Computed values

SCAN run on WReS₂Te₂ in P6̄m2 finished: density of states within about 0.2 eV of the Fermi level = 0.402 states/eV per atom
PBEsol run on TlAlAs2 in P4/mmm, at 3 GPa (remark: doubtful) finished: density of states within about 0.2 eV of the Fermi level = 0.363 states/eV per atom